MS2 predicts that Sb substituting for Ge (next to 4 Ge) in rhombohedral ordered Sn₀.₂₅Ge₀.₇₅ (R3m, rhombohedral) (under +0.5% of biaxial strain in the (0001) plane ({111} on the underlying cubic axes), 1 in 21) has an electronic DOS in a window of about ±0.4 eV centered on the Fermi energy of 0.140 states/eV per atom.
vdW-DF-C09 predicts that a neutral Ir vacancy in IrCu (P-6m2) (36-atom cell) has an electronic DOS in a window of about ±0.4 eV centered on the Fermi energy of 1.035 states/eV per atom.
LAK predicts that Ge3Si3C2 (P3m1) has an electronic DOS in a window of about ±0.4 eV centered on the Fermi energy of 0.077 states/eV per atom.
PBE gives hexagonal CaPt₅ (P6/mmm, hexagonal) an electronic DOS in a window of about ±0.4 eV centered on the Fermi energy of 0.657 states/eV per atom.
PBEsol predicts that neutral antisite La on the Co sublattice in tetragonal LaCo₂B₂ (I4/mmm, tetragonal) (25-atom cell) has an electronic DOS in a window of about ±0.4 eV centered on the Fermi energy of 0.584 states/eV per atom.
LDA gives the neutral Ca vacancy in cubic Ca₆BiSiN₂ (Fm3̄m, cubic) (40-atom cell) an electronic DOS in a window of about ±0.4 eV centered on the Fermi energy of 0.591 states/eV per atom.
PBEsol predicts that Bi substituting for Mg in MgCu3S2Se2 (P3m1) (1 in 4) has an electronic DOS in a window of about ±0.4 eV centered on the Fermi energy of 0.559 states/eV per atom.
PBEsol predicts that In substituting for Si (site 2 of 2) in trigonal SnSi₂Ge₃ (P3m1, trigonal) (1 in 8) has an electronic DOS in a window of about ±0.4 eV centered on the Fermi energy of 0.140 states/eV per atom.
PBE gives P substituting for C in tetragonal Ti₃Hf₂C₂N₃ (I4/mmm, tetragonal) (10% P) an electronic DOS in a window of about ±0.4 eV centered on the Fermi energy of 0.349 states/eV per atom.
PW91 predicts that V₂CP MAX phase has an electronic DOS in a window of about ±0.4 eV centered on the Fermi energy of 0.492 states/eV per atom.
PBEsol gives Cr substituting for Ti in NiAs-type titanium monoarsenide (under -0.8% of biaxial strain in the (0001) plane, 1 in 18) an electronic DOS in a window of about ±0.4 eV centered on the Fermi energy of 0.765 states/eV per atom, a spin polarization around the Fermi energy of -0.16 % and a maximum local spin moment of 2.181 Bohr magnetons.
optB86b-vdW predicts that Mo substituting for Ta (site 2 of 2) in monoclinic ZrTa₄C₅ (C2/m, monoclinic) (1 in 12) has an electronic DOS in a window of about ±0.4 eV centered on the Fermi energy of 0.288 states/eV per atom.
LDA predicts that the (001) surface of β-tin elemental silicon (I4₁/amd, tetragonal) (7.9 Å film) has an electronic DOS in a window of about ±0.4 eV centered on the Fermi energy of 0.414 states/eV per atom.
PBE predicts that hexagonal HfZr₂W₃N₆ (P6̄, hexagonal) has an electronic DOS in a window of about ±0.4 eV centered on the Fermi energy of 0.130 states/eV per atom.
PBE+D3(BJ) gives Si3C2Ge (P3m1) an electronic DOS in a window of about ±0.4 eV centered on the Fermi energy of 0.129 states/eV per atom.
r2SCAN gives AuCu (P-6m2) (remark: doubtful) an electronic DOS in a window of about ±0.4 eV centered on the Fermi energy of 0.280 states/eV per atom.